1. gas-phase diatomic NH dissociating to N + H: PBE0-D3(BJ)//ωB97X-D3(BJ) (remark: not checked against measurements) BDE at 0 K 3.47 eV
2. amorphous Si$_3$N$_4$ with 4.3×10¹⁴ cm⁻² NH$_2$ and 4.3×10¹⁴ cm⁻² NH, reaction NH2* + APTES → C9H22NO3Si* + NH3 (APTES = (3-aminopropyl)triethoxysilane), 1.16 nm² surface unit cell, gas-phase pressure of 10 Pa: transition-state theory on HSE06-D3(BJ)//r2SCAN+rVV10 (remark: r2SCAN+rVV10 missed its lab check on sticking probabilities; crowded by its periodic images; its edge-sharing tetrahedra may be unusually reactive; one patch of a glass that a learned potential made; the slab has a lower form; with estimated vibrations) lg(k/s⁻¹) for the reaction starting from the adsorbed state, 250 °C -1.6
3. amorphous In-Ga-Zn oxide (In:Ga:Zn = 5:1:6), In atom (bonded to 6 O at 2.08 to 2.61 Å), defect-free, quenched sample 1: r2SCAN (remark: such values missed their lab check, which had only other elements; a learned potential made the glass) indium-115 quadrupolar coupling C_Q 313 MHz, asymmetry η$_Q$ of the quadrupole coupling tensor 0.44
4. initially bare monoclinic HfO2(-111), then modified (O replaced by 2 Cl: 0.8 per nm²), recoil ejection of Cl from the surface, Cl atom 0.20 Å below the topmost atom, with 2 Cl-Hf bonds to the surface, 6.731 eV recoil along the outward surface normal, 1.31 nm² cell, 0 K, single trajectory: r2SCAN molecular dynamics (remark: the fragment may still share charge with the slab where its flight was stopped) ΔE$_{pot}$ at 8.86 fs 0.65 eV, ΔE$_{pot}$ at 18.65 fs 1.74 eV, ΔE$_{pot}$ at 27.64 fs 2.56 eV, ΔE$_{pot}$ at 39.58 fs 3.33 eV, ΔE$_{pot}$ at 52.81 fs 3.89 eV, ΔE$_{pot}$ at 64.81 fs 4.23 eV
5. [Fe(C$_5$H$_9$NO$_2$)(OH)(H$_2$O)$_4$]2+ in water, octahedral, sextet, ligand bound by 1 carboxyl O, protonated at amine N; ligand, in any protonation state: L-prolinate: ωB97M-V/SMD//B3LYP-D4 with no outer waters Wiberg bond order between iron and the coordinated carboxyl oxygen 0.31, Wiberg index W_Fe–OH 0.68, lowest Fe–OH2 Wiberg bond index 0.15, highest Wiberg bond index (WBI) between Fe and a coordinated water molecule 0.22
6. amorphous InZnO_x (In/Zn = 1/3), Zn atom (bonded to 4 O; 3.47 Å from the defect) at an O vacancy (charge +2; the missing O was bonded to 2 In and 2 Zn; nearest metals In at 1.6 Å, Zn at 2.8 Å, In at 2.8 Å, Zn at 3.2 Å and Zn at 3.2 Å): HSE06 on r2SCAN geometries (remark: such values missed their lab check; a learned potential made the glass; includes a lasting rearrangement of the glass) zinc-67 quadrupolar coupling C_Q 9.2 MHz
7. nitrogen atom adsorbed on the clean (110) facet of RuO$_2$, at an adsorbate coverage of 0.85 per square nanometre: vdW-DF2 (remark: at best metastable, as a reacted form is lower in r2SCAN+rVV10) shortest adsorbate–surface N–Ru distance 1.63 Å
8. C at the [1-10]-tilt Σ3 (112) coherent twin boundary in body-centered cubic Mo, areal solute density 1.37 atoms/nm²: PBEsol (remark: the same calculation in r2SCAN missed its lab check) minimum segregation energy over all sites, relative to the most stable bulk Mo site (negative if bound) -1.33 eV
9. Si at the [1-100](11-23) STGB in hcp Ru (tilt axis [1-100], boundary plane (11-23)), areal solute density 1/0.83 nm⁻²: r2SCAN (remark: this method missed its lab check) ΔE$_{seg}$ for the most stable segregation site, bulk Ru substitutional reference (negative = attractive) -1.02 eV
10. the aqueous cleavage of the Ge-H bond of GeH(GeH3)2-H (a cluster model of germanium) by HF with HCl, 3 further explicit waters, etchant at 1 mol/L, its parts already together, direct path with no adduct: ωB97M-V/SMD//B3LYP-D4 (remark: this method missed its lab check; ωB97M-V's barriers for Ge and SiGe are far above those from measured etch rates) ΔE‡_elec(gas) contribution to ΔG‡ (25 °C) 53.6 kJ/mol, continuum solvation correction ΔΔG_solv to the free-energy barrier at 25 °C 23.2 kJ/mol, ZPE correction to the activation free energy at 25 °C -7.4 kJ/mol, thermal enthalpy contribution to ΔG‡ at 25 °C 4.2 kJ/mol, entropic component of the activation free energy (−TΔS, 25 °C) 46.9 kJ/mol
11. CHF$_2$ + F⁺ + 2e⁻ channel in the electron ionization of gas-phase CHF$_3$: r2SCAN-D4//ωB97X-D3(BJ) 0 K thermochemical threshold energy 22.80 eV
12. amorphous InZnO_x (In/Zn = 1/5), O atom (bonded to 1 In and 3 Zn; to 4 Zn without the defect; 3.00 Å from the defect) at interstitial H (charge -1; as a hydroxyl; nearest metals Zn at 2.4 Å, Zn at 2.5 Å, Zn at 2.5 Å, Zn at 2.6 Å and Zn at 2.7 Å): r2SCAN (remark: such values missed their lab check; a learned potential made the glass; metals trap two of the electrons, and in HSE06 such forms are almost never as stable as charge +1; includes a lasting rearrangement of the glass) nuclear quadrupole coupling constant C_Q of ¹⁷O -1.10 MHz, asymmetry η$_Q$ of the quadrupole coupling tensor 0.44